1. In-Ga-O in the amorphous phase (In:Ga at. ratio 2:1), In atom (bonded to 6 O at 2.10 to 2.42 Å), no defects, quench #5: HSE06 on r²SCAN geometries (remark: such values missed their lab check, which had only other elements; a learned potential made the glass) ¹¹⁵In quadrupole coupling C_Q (eQV_zz/h) 201 MHz
2. tetragonal (P42/nmc) phase of Hf0.5Zr0.5O2 doped with Ag on 6.25% of cation sites, with 4.69% of the O sites vacant for charge compensation, unstressed, disorder represented by a single Hf15Zr15Ag2O61 quasirandom cell: HSE06 on r²SCAN+rVV10 geometries (remark: the same calculation in r2SCAN+rVV10 missed its lab check; the tetragonal cell is distorted, and is tetragonal only on average) energy above the polar orthorhombic phase (Pca2_1) -21.9 meV per formula unit
3. amorphous 1:3:6 indium-gallium-zinc oxide, Zn atom (with a share of the trapped electrons; neighbours O at 1.98 and 2.07 Å; H at 1.69 Å; nearest metal Ga at 2.58 Å; 1.67 Å from the defect) at an O vacancy with one H 2.9 Å away (charge -1; as H on metal; the missing O was bonded to 1 Ga and 3 Zn; the metals nearest to the vacant site are Zn at 1.7 Å, Ga at 1.7 Å, Zn at 1.7 Å, Zn at 2.6 Å and Zn at 2.9 Å): LAK on r²SCAN geometries (remark: such values missed their lab check; a learned potential made the glass; metals trap two of the electrons, and in HSE06 such forms are almost never as stable as charge +1) nuclear quadrupole coupling constant C_Q of ⁶⁷Zn 16.6 MHz, quadrupolar asymmetry parameter ηQ 0.68
4. GaAs, titanium incorporated on the gallium sublattice (Ti_Ga), charge 0, spin 1/2, about D2d symmetry, nucleus: As with 4 Ga at 2.45 to 2.46 Å, 6.18 Å from the atom with the most spin, mean of 4 alike: HSE06 (remark: the isotropic part lacks core polarization; in a test radical the isotropic part was over 25% off the all-electron value) smallest-magnitude principal value of the ⁷⁵As hyperfine tensor -1.51 MHz, intermediate-magnitude principal value of the ⁷⁵As hyperfine tensor -1.59 MHz, ⁷⁵As principal hyperfine coupling constant of largest magnitude -3.81 MHz
5. gaseous GaF2Br, name: bromodifluorogallium: G0W0@ωB97X-D3(BJ)//ωB97X-D3(BJ) (remark: not checked against measurements) EB of occupied level 2 (numbered from the HOMO, degenerate levels grouped) 13.6 eV, EB of occupied level 3 (numbered from the HOMO, degenerate levels grouped) 14.8 eV, EB of occupied level 4 (numbered from the HOMO, degenerate levels grouped) 15.4 eV, EB of occupied level 5 (numbered from the HOMO, degenerate levels grouped) 15.5 eV, EB of occupied level 6 (numbered from the HOMO, degenerate levels grouped) 15.9 eV, EB of occupied level 7 (numbered from the HOMO, degenerate levels grouped) 17.6 eV
6. alpha-Al2O3 (space group R-3c), iridium incorporated on the aluminum sublattice (Ir_Al), charge -3, spin 1/2, about C1 symmetry, nucleus: O with 4 Al at 1.79 to 2.08 Å, 2.84 Å from the atom with the most spin: r²SCAN on HSE06 geometries (remark: this charge is never the stable one) CQ(¹⁷O) 2.77 MHz, N↑ − N↓ in the atom's Voronoi cell 0.009 electrons
7. AlN in the P63mc structure containing 6.7×10²⁰ oxygen impurities per cubic centimeter on 1.39% of the nitrogen lattice positions, periodic neutral impurities, r2SCAN lattice of the undoped host, spin-orbit coupling neglected: TASK on r²SCAN geometries (remark: not checked against measurements) Fermi level relative to the conduction band minimum in the rigid-band model of the undoped host with the same number of electrons 0.718 eV, Fermi-level density of states N(EF) for the same number of electrons in rigid host bands 2.6e+21 per eV per cm³
8. osmium adatom on iridium (111): transition-state theory on r²SCAN+rVV10 (remark: this method missed its lab check on barriers; functionals disagree on its spin) single-path hopping rate in the most favorable direction at 25 °C 460000 s⁻¹, single-path hopping rate in the most favorable direction at 100 °C 1e+07 s⁻¹, single-path hopping rate in the most favorable direction at 250 °C 3.4e+08 s⁻¹, single-path hopping rate in the most favorable direction at 400 °C 2.4e+09 s⁻¹
9. amorphous 5:1:6 indium-gallium-zinc oxide, O atom (neighbours Ga at 1.90 Å (which has 4 O), Zn at 2.07 Å (4 O), Zn at 2.19 Å (4 O), In at 2.28 Å (5 O)), pristine, quenched model 5, 1 eV broadening, energies calibrated against the measured ZnO peak: r²SCAN with half a core hole (remark: such values missed their lab check; a learned potential made the glass) O K-edge absorption threshold (taken at a cross-section of 0.25 Mb) 531.64 eV, O K-edge XAS intensity-weighted average energy (IWAE, 528–548 eV) 538.28 eV, O K-edge XAS peak position (only peak) 537.5 eV
10. α-cristobalite SiO2(101) slab with 4.9 single Si–OH groups per square nanometer of surface, reaction Si-O-H* + Sn(NMe2)4 → Si-O-Sn(NMe2)3* + HNMe2 (next cycle's ligand exchange; following O-H* + SiCl4 → O-SiCl3* + HCl and then O-SiCl3* + H2O → O-SiCl2(OH)* + HCl and then O-SiCl2(OH)* + H2O → O-SiCl(OH)2* + HCl and then O-SiCl(OH)2* + H2O → O-Si(OH)3* + HCl; the grafted Si is bonded to one O of the surface), calculated in a cell of 1.63 square nanometers: HSE06-D3(BJ)//r²SCAN+rVV10 (remark: not checked against measurements) adsorption energy prior to reaction (negative values indicate binding) -1.49 eV, final-state energy with the by-product desorbed, referenced to the isolated reactants -1.24 eV, reaction energy at the best site found, after byproduct desorption and relative to the separated reactants -1.51 eV, net energy change for adsorption plus surface reaction, starting from separated reactants and excluding product desorption -1.89 eV, desorption energy of the gas-phase product 0.65 eV
11. AlN(0001), with three F for every four top Al atoms, O atom (bonded to C, and to Al of the surface) of intact adsorbed acetic acid, coverage 1.00 per nm²: HSE06 ΔSCF on r²SCAN+rVV10 geometries (remark: not checked against measurements; the slab has an unscreened polarization field; a bond of the surface opens) O 1s core-level shift (CLS) from the line of O bound to C in gas-phase AcOH 1.95 eV
12. amorphous HfO2 on amorphous In3GaZn2O8, O atom (bonded to 1 Ga at 1.97 Å and 2 Hf at 2.09 to 2.16 Å; 2.5 Å from the defect's centre; 0.6 Å into the amorphous HfO2 from the interface) at an O vacancy (charge 0; 0.5 Å into the amorphous In3GaZn2O8 from the interface) in a stack: PBEsol ΔSCF on HSE06 geometries (remark: atoms' shifts narrowly missed their lab check; one small model of the interface) ΔBE(O 1s) vs. the interior mean of defect-free amorphous HfO2 -0.01 eV, O 1s ΔBE (initial-state part, ref. mean BE inside a-HfO2 without the defect) 0.21 eV, O 1s CLS, screening part (ref. mean line inside defect-free a-HfO2) -0.22 eV